Simulation summary

At the PBEsol level, ScMn₂Ga₄ (I4/mmm, No. 139) shows a DOS within ~0.2 eV of EF of 0.527 states/eV per atom, a spin polarisation in the vicinity of the Fermi level of 14.90 % and a maximum local spin moment of 2.041 μB.
According to HSE12+SOC, the (1 0 1) surface of InBi (P4/nmm, No. 129) (d_slab = 10.4 Å) (remark: doubtful: it includes the strain energy of another functional's geometry) has a specific surface energy of 0.30 J m⁻².
At the AM05 level, a niobium-for-platinum substitution in Cu3Au-type PtCu₃ (1 out of 8) (remark: doubtful: it includes the strain energy of another functional's geometry) shows a substitution energy E_sub of 1.41 eV.
According to r2SCAN+rVV10, Ti substituting for Sc (12-fold site) in Sc3Rh (Pnma) (1 in 24) has a substitution energy E_sub of 0.56 eV.
According to r2SCAN, La₂SeS₃ (Pc, No. 7) (remark: doubtful) has a direction-averaged hole mass mh (harmonic mean) of 0.332 mₑ.
At the vdW-DF3-opt2 level, a neutral Ta-on-V antisite in Ta4V3 (P6/mmm) (28-atom cell) shows a DOS within ~0.4 eV of EF of 1.042 states/eV per atom.
According to GW (G0W0@r2SCAN), Ca₂NH (R-3m, No. 166) has a theoretical band gap Eg of 3.00 eV.
At the PBEsol level, the (1 0 0) surface of Ta₃Pd (Cmmm, No. 65) (d_slab = 3.4 Å) shows a DOS within ~0.2 eV of EF of 1.371 states/eV per atom.